First-principles data

monoclinic PdPtSe4 (No. 14)
functional: r2SCAN meta-GGA
remark: doubtful: it includes the strain energy of another functional's geometry
energy of mixing from PdSe2 and PtSe2 in the Pa-3 structure: 8.718 meV/atom